DFT results

r²SCAN+rVV10 predicts that Cs2ScPuBr6 (Fm-3m) has a cell volume per atom of 35.5 Å³/atom.
r²SCAN predicts that LiScPdAl (F-43m) has a cell volume per atom of 16.0 Å³/atom.
r²SCAN predicts that monoclinic Y6SnSe2S3 (C2/m) has a cell volume per atom of 23.6 Å³/atom.
r²SCAN+rVV10 gives cubic Cs2CaSnBr6 (Fm-3m) a cell volume per atom of 37.8 Å³/atom.
r²SCAN predicts that monoclinic La3Mg2Cu4 (C2/m) has a cell volume per atom of 22.8 Å³/atom.
r²SCAN+U+rVV10 gives rhombohedral K3Tl3VBr8 (R-3m) a cell volume per atom of 36.4 Å³/atom.
r²SCAN gives trigonal PdAgSn2 (P-3m1) a cell volume per atom of 21.5 Å³/atom.
r²SCAN predicts that rhombohedral Cr2C (R-3m) has a cell volume per atom of 10.9 Å³/atom.